{"compound": "MnFeCoNi", "space_group": "I-4m2", "method": "DFT-HSE06", "remark": "doubtful: it relaxed to a cell whose proportions differ from the given one's by over 8%", "volume [Å³ per atom]": 12}
{"compound": "Zn3RhGa2", "space_group": "Immm", "method": "DFT-r2SCAN", "volume [Å³ per atom]": 16}